crystal & symmetry & functional & result \\
\hline
TiIrO4 & Cmmm & MACE-MPA-0 (machine-learned potential) & polycrystalline shear modulus in the Voigt-Reuss-Hill approximation 71.35 GPa; E_Hill 192.0 GPa \\
zinc blende SiGe & - & DFT (LDA) & polycrystalline shear modulus in the Voigt-Reuss-Hill approximation 62.11 GPa; E_Hill 150.1 GPa; elastic tensor component C11 148.2 GPa; elastic tensor component C12 54.62 GPa; elastic tensor component C44 75.06 GPa; ν_H 0.208 \\
Si3GeCSn & P1 & DFT-PBEsol & polycrystalline shear modulus in the Voigt-Reuss-Hill approximation 63.27 GPa; E_Hill 156.0 GPa; maximum zone-centre vibrational frequency of the computational cell 743.7 cm-1; formation energy referenced to the Cm phases of Si3Ge2Sn and Si3C2Sn -5.269 meV per atom \\
Ag9GaSn2 & P-3m1 & PET-MAD-S 1.6 (machine-learned potential) & polycrystalline shear modulus in the Voigt-Reuss-Hill approximation 14.87 GPa; E_Hill 41.77 GPa; maximum zone-centre vibrational frequency of the computational cell 149.7 cm-1; formation energy referenced to the Pm-3m phases of Ag3Ga and Ag3Sn 7.201 meV per atom; ν_H 0.404; v_L (polycrystal) 3.099 km s⁻¹ \\